compound  symmetry  functional  result
O4 Sr2 U1  Pbam  r2SCAN+U shifted to the HSE06 gap  refractive index along the a axis at 589 nm 2.03; refractive index along the b axis at 589 nm 1.98; refractive index nc at 589 nm 2.18
Al2 C1 O1 Y6  Fm-3m  DFT (r2SCAN)  Bader partial charge averaged over Y sites 1.45 e; Bader partial charge averaged over Al sites -2.32 e; Bader partial charge averaged over C sites -2.45 e; Bader partial charge averaged over O sites -1.59 e